| formula | system | functional | remark | Arrhenius activation energy of the reaction from the adsorbed state at 250 °C [eV] | log10 of the forward rate constant from the adsorbed state (s⁻¹) at 250 °C | base-10 logarithm of the reverse rate coefficient in s⁻¹ at 250 °C | log10 of the one-way (forward) rate per site in s⁻¹ at 250 °C, with no reverse reaction |
|---|---|---|---|---|---|---|---|
| methylated a-SiO$_{2}$ (SiOCH model) with 2.8 Si-CH$_{3}$ and 1.4 OH per nm² | reaction O-H* + Ru(cymene)(chd) → O-Ru(cymene)(chd·H)* (Ru(cymene)(chd) = (1,3-cyclohexadiene)(p-cymene)ruthenium) at a full inhibitor layer of (dimethylamino)trimethylsilane (bound by SiMe3(NMe2) + H* → SiC3H9* + C2H7N; 0.7 per nm²), 1.45 nm² supercell, gas pressure 10 Pa | transition-state theory on optB88-vdW//r²SCAN+rVV10 | not checked against measurements; from a constrained structure, not a true saddle; one patch of a glass that a learned potential made; the slab may have a lower form; with estimated vibrations | 1.57 | -3.3 | 1.0 | -8.4 |